Simulation summary

| formula | space group | theory | result |
|---|---|---|---|
| tetragonal Sr₂TiNbO₆ | #123 | hybrid DFT (HSE06) | max abs(m) in Ti atomic spheres 0.17 Bohr magnetons; max abs(m) in Nb atomic spheres 0.10 Bohr magnetons |
| trigonal Ac₃CuAl₂O₉ | #164 | DFT (r2SCAN) | minimum aluminum–oxygen bond distance d_min 1.91 Å; minimum copper–oxygen bond distance d_min 1.99 Å; minimum actinium–oxygen bond distance d_min 2.72 Å |
| monoclinic Sr₂GeP₂ | #14 | r2SCAN+rVV10 | electron DOS mass m_de 1.5 m₀; CB effective density of states at room temperature 4.4e+19 cm⁻³; energy separation to the next conduction band 0.15 eV; hole effective mass m_h* 1.2 m₀; hole DOS mass m_dh 1.8 m₀; 300 K effective density of valence-band states N_V 6e+19 cm⁻³ |
| K3NbBr2Cl6 | C2/m | r2SCAN+rVV10 | V/N 32 Å³/atom |
| orthorhombic ZnGeO₃ | #38 | DFT (r2SCAN) | E_f -1.7 eV atom⁻¹ |
| monoclinic CaLa₅Sb₆ | #12 | r2SCAN+rVV10 | ⟨q_Bader⟩(Ca) 1.43 e; ⟨q_Bader⟩(La) 1.59 e; ⟨q_Bader⟩(Sb) -1.57 e |
| orthorhombic Mn₃Rh₄Zn | #47 | DFT (r2SCAN) | compression modulus 182 GPa |
| triclinic Ba₃AgAu | #2 | DFT (r2SCAN) | E_f -0.4 eV atom⁻¹ |